r2SCAN+rVV10 predicts that Ga₂AsP(100) [zincblende (110)] on top of InSb(110) has a separation work of 0.71 J/m^2, a shortest film–substrate distance of 2.57 angstrom and an interfacial dipole energy of 0.35 eV.
r2SCAN+rVV10 gives Sr₂Ge(001) on top of WO₃(001) a separation work of 1.96 J/m^2, a shortest film–substrate distance of 1.92 angstrom and an interfacial dipole energy of -3.77 eV.
r2SCAN+rVV10 predicts that P63/mmc CrSb(10-11) on Pa-3 ZnSe2(100) (remark: this method failed a lab check: work of separation) has a separation work of 1.83 J/m^2.
r2SCAN+rVV10 gives PbSe(110) on top of GdAlO₃(001) a separation work of 0.63 J/m^2, a shortest film–substrate distance of 2.53 angstrom and an interfacial dipole energy of -0.11 eV.